First-principles data

compound & case & theory & remark & result \\
\hline
rhombohedral Ni3S2 & - & r²SCAN & - & a (hexagonal axes) 5.677 Å; hexagonal lattice constant c 7.057 Å \\
anti-aligned van der Waals bilayer of PtS2 with an AbC bottom layer and a CbA top layer & 2 GPa out-of-plane compression, bottom-to-top site notation, anions capitalized & r2SCAN+rVV10 & not checked against measurements & energy (enthalpy) with respect to AbC AcB stacking 203.05 meV per unit cell; interlayer distance between facing atomic planes 3.445 Å \\
amorphous SiO2 with 4.1 OH per nm² & reaction O-H* + Ru(EtCp)2 → O-Ru(EtCp)* + EtCpH (Ru(EtCp)2 = bis(ethylcyclopentadienyl)ruthenium) at a full inhibitor layer of (3-aminopropyl)triethoxysilane (bound by APTES + H* → SiC7H18NO2* + C2H6O; 1.4 per nm²), less one molecule per cell,, 1.45 nm² cell, gas at 10 Pa & transition-state theory on HSE06-D3(BJ)//r2SCAN+rVV10 & not checked against measurements; one patch of a glass that a learned potential made; the slab has a lower form; with estimated vibrations & Arrhenius activation energy at 250 °C, relative to the adsorbed state 2.57 eV; log10 of the rate constant from the adsorbed state in s⁻¹ at 250 °C -13.6; decadic logarithm of the reverse reaction rate constant, k in s⁻¹, at 250 °C 4.6; Arrhenius activation energy for desorption of the gaseous product at 250 °C 1.30 eV; base-10 logarithm of the product desorption rate constant in s⁻¹ at 250 °C 5.2; log10 of the forward rate per site in s⁻¹ at 250 °C, ignoring the reverse reaction -17.0 \\
an isolated pair of neutral K and Re atoms & lowest electronic state found, spin-unrestricted & scalar-relativistic r2SCAN & - & total spin squared ⟨S²⟩ at an interatomic distance of 0.3 Å 0.00; total spin squared ⟨S²⟩ at an interatomic distance of 0.35 Å 0.00; total spin squared ⟨S²⟩ at an interatomic distance of 0.4 Å 0.00; total spin squared ⟨S²⟩ at an interatomic distance of 0.45 Å 0.00; total spin squared ⟨S²⟩ at an interatomic distance of 0.5 Å 0.00; total spin squared ⟨S²⟩ at an interatomic distance of 0.6 Å 0.00 \\